Q: What does HSE06 give for Ca3PClI2 (space group P4/mmm)?
A: The mass per unit volume is 3.309 g/cm³, the average nearest-neighbor distance is 2.977 angstrom, the unit-cell edge length a is 5.955 angstrom, the unit cell dimension c is 6.233 angstrom and the average distance from I to its 4 nearest neighbors is 3.047 angstrom.

Q: What does r2SCAN give for InAu4Ag (space group C2)?
A: The mass per unit volume is 15.44 g/cm³, the average nearest-neighbor distance is 2.893 angstrom, the unit-cell edge length a is 8.730 angstrom, the lattice parameter b is 5.160 angstrom, the unit cell dimension c is 5.755 angstrom and the angle β between the conventional lattice vectors a and c is 123.0 degrees.

Q: What does PBEsol give for Ba2SiSe3S2 (space group Cm)?
A: The mass per unit volume is 4.416 g/cm³, the average nearest-neighbor distance is 2.442 angstrom, the unit-cell edge length a is 8.346 angstrom, the lattice parameter b is 10.18 angstrom, the unit cell dimension c is 6.732 angstrom and the angle β between the conventional lattice vectors a and c is 127.5 degrees.

Task: estimate the r2SCAN result for PdCo2AuIn6 (space group Pm).
Answer: mass per unit volume 9.589 g/cm³, average nearest-neighbor distance 2.699 angstrom, unit-cell edge length a 5.471 angstrom, lattice parameter b 4.486 angstrom, unit cell dimension c 7.833 angstrom and angle β between the conventional lattice vectors a and c 91.08 degrees

Task: estimate the PBEsol result for Ag3Pd2Ni3 (space group C2).
Answer: mass per unit volume 10.71 g/cm³, average nearest-neighbor distance 2.636 angstrom, unit-cell edge length a 5.388 angstrom, lattice parameter b 10.81 angstrom, unit cell dimension c 4.643 angstrom and angle β between the conventional lattice vectors a and c 125.3 degrees

Task: estimate the HSE06 result for NaRbCsAs (space group P6_3mc).
Answer: mass per unit volume 3.344 g/cm³, average nearest-neighbor distance 3.399 angstrom, unit-cell edge length a 5.420 angstrom, unit cell dimension c 12.35 angstrom, average distance from Rb to its 11 nearest neighbors 3.779 angstrom and average distance from Cs to its 11 nearest neighbors 3.828 angstrom

Q: What does PBEsol give for V9Te2Se6 (space group P1)?
A: The mass per unit volume is 6.866 g/cm³, the average nearest-neighbor distance is 2.480 angstrom, the unit-cell edge length a is 6.712 angstrom, the lattice parameter b is 6.734 angstrom, the unit cell dimension c is 6.791 angstrom and the average distance from Se to its 5 nearest neighbors is 2.496 angstrom.

Task: estimate the PBEsol result for GaZr2Se3S (space group C2/m).
Answer: mass per unit volume 5.076 g/cm³, average nearest-neighbor distance 2.677 angstrom, unit-cell edge length a 12.65 angstrom, lattice parameter b 7.297 angstrom, unit cell dimension c 7.389 angstrom and angle β between the conventional lattice vectors a and c 90.00 degrees

Task: estimate the r2SCAN result for Hg2AgPd4 (space group Immm).
Answer: mass per unit volume 13.29 g/cm³, average nearest-neighbor distance 2.821 angstrom, unit-cell edge length a 3.040 angstrom, lattice parameter b 3.789 angstrom, unit cell dimension c 20.27 angstrom and average distance from Ag to its 12 nearest neighbors 2.878 angstrom

Task: estimate the PBEsol result for NiFeSn2Zr2 (space group P42_12).
Answer: mass per unit volume 8.530 g/cm³, average nearest-neighbor distance 2.571 angstrom, unit-cell edge length a 6.498 angstrom, unit cell dimension c 4.927 angstrom and average nearest-neighbor distance for nickel atoms 2.304 angstrom

Q: What does r2SCAN give for Rh2AgSc3Ge3 (space group Amm2)?
A: The mass per unit volume is 7.214 g/cm³, the average nearest-neighbor distance is 2.619 angstrom, the unit-cell edge length a is 3.929 angstrom, the lattice parameter b is 11.53 angstrom, the unit cell dimension c is 6.771 angstrom and the average distance from Rh to its 12 nearest neighbors is 2.866 angstrom.

Task: estimate the PBEsol result for Au3In3S3Te2Se (space group Cm).
Answer: mass per unit volume 6.835 g/cm³, average nearest-neighbor distance 2.560 angstrom, unit-cell edge length a 7.503 angstrom, lattice parameter b 12.98 angstrom, unit cell dimension c 7.231 angstrom and angle β between the conventional lattice vectors a and c 109.5 degrees

Q: What does r2SCAN give for PtPdTa6 (space group Pm-3)?
A: The mass per unit volume is 16.68 g/cm³, the average nearest-neighbor distance is 2.658 angstrom, the unit-cell edge length a is 5.169 angstrom, the average distance from Pt to its 12 nearest neighbors is 2.889 angstrom and the average distance from Pd to its 12 nearest neighbors is 2.891 angstrom.

Q: What does PBEsol give for ordered Mg0.25Hg0.75Se0.25Te0.75 (space group Pmm2)?
A: The mass per unit volume is 6.940 g/cm³, the average nearest-neighbor distance is 2.725 angstrom, the unit-cell edge length a is 4.531 angstrom, the lattice parameter b is 9.026 angstrom, the unit cell dimension c is 6.364 angstrom and the average distance from Hg to its 4 nearest neighbors is 2.791 angstrom.

Q: What does HSE06 give for MgMoO4 (space group P4/nbm)?
A: The mass per unit volume is 4.761 g/cm³, the average nearest-neighbor distance is 1.860 angstrom, the unit-cell edge length a is 5.192 angstrom, the unit cell dimension c is 4.768 angstrom and the average distance from Mg to its 8 nearest neighbors is 2.259 angstrom.

Task: estimate the r2SCAN result for Al2Pd6Pt5Ni3 (space group C2).
Answer: mass per unit volume 13.57 g/cm³, average nearest-neighbor distance 2.654 angstrom, unit-cell edge length a 5.396 angstrom, lattice parameter b 15.47 angstrom, unit cell dimension c 5.408 angstrom and angle β between the conventional lattice vectors a and c 91.31 degrees

Task: estimate the HSE06 result for CuSr2AsO (space group P2_1/m).
Answer: mass per unit volume 5.136 g/cm³, average nearest-neighbor distance 2.300 angstrom, unit-cell edge length a 6.672 angstrom, lattice parameter b 4.058 angstrom, unit cell dimension c 8.275 angstrom and angle β between the conventional lattice vectors a and c 107.9 degrees

Q: What does HSE06 give for Rb2PbGe2Se4 (space group C2/m)?
A: The mass per unit volume is 5.099 g/cm³, the average nearest-neighbor distance is 2.784 angstrom, the unit-cell edge length a is 17.48 angstrom, the lattice parameter b is 4.036 angstrom, the unit cell dimension c is 8.751 angstrom and the angle β between the conventional lattice vectors a and c is 117.7 degrees.

Task: estimate the HSE06 result for ordered Cs0.5K0.375Rb0.125CdSb0.5As0.5 (space group P1).
Answer: mass per unit volume 5.021 g/cm³, average nearest-neighbor distance 3.095 angstrom, unit-cell edge length a 9.523 angstrom, lattice parameter b 9.524 angstrom, unit cell dimension c 10.02 angstrom and average distance from Rb to its 8 nearest neighbors 3.697 angstrom

Task: estimate the r2SCAN result for InTa3 (space group Pm-3n).
Answer: mass per unit volume 14.68 g/cm³, average nearest-neighbor distance 2.727 angstrom, unit-cell edge length a 5.299 angstrom and average distance from In to its 12 nearest neighbors 2.962 angstrom

Task: estimate the r2SCAN result for Al3Au2AgSc3 (space group P31c).
Answer: mass per unit volume 7.178 g/cm³, average nearest-neighbor distance 2.723 angstrom, unit-cell edge length a 7.334 angstrom, unit cell dimension c 7.129 angstrom, average distance from Au to its 9 nearest neighbors 2.777 angstrom and average distance from Ag to its 9 nearest neighbors 2.830 angstrom

Q: What does PBEsol give for AuAg7La2Li6 (space group Pm)?
A: The mass per unit volume is 6.983 g/cm³, the average nearest-neighbor distance is 2.686 angstrom, the unit-cell edge length a is 7.788 angstrom, the lattice parameter b is 4.497 angstrom, the unit cell dimension c is 9.011 angstrom and the angle β between the conventional lattice vectors a and c is 106.7 degrees.

Q: What does HSE06 give for ZrHfN2O (space group I4mm)?
A: The mass per unit volume is 6.005 g/cm³, the average nearest-neighbor distance is 2.019 angstrom, the average distance from Zr to its 5 nearest neighbors is 2.111 angstrom and the average distance from Hf to its 5 nearest neighbors is 2.094 angstrom.

Task: estimate the r2SCAN result for SnInZn8Cu10 (space group I4/mmm).
Answer: mass per unit volume 8.631 g/cm³, average nearest-neighbor distance 2.558 angstrom, average distance from In to its 14 nearest neighbors 2.930 angstrom and average distance from Sn to its 14 nearest neighbors 2.933 angstrom